DFT results

Compound & Symmetry & Theory & Narrowing of HSE06's band gap by spin-orbit coupling [eV] \\
\hline
Pb$_{6}$S$_{5}$ & No. 12 & HSE06 with spin-orbit coupling & 0.00 \\